Calculated properties

Task: estimate the SG4 result for InGa3TeSe2S (space group Pm) (remark: doubtful: it includes the strain energy of another functional's geometry).
Answer: mixing energy relative to Ga4TeSe2S and In4TeSe2S in the P2/m structure 16.79 meV per atom

Task: estimate the LDA result for Ca12Ag11PdAl18 (space group Cm).
Answer: electronic DOS in a window of about ±0.4 eV centered on the Fermi energy 0.497 states/eV per atom